Crystal  Space group  Theory  Result
LiSr15(O2)16  P1  r²SCAN0  theoretical density 4.49 g/cm3; energy relative to competing phases 28 meV/atom
SrCuScS3  Cmcm  HSE  net magnetization 0.0 μB per atom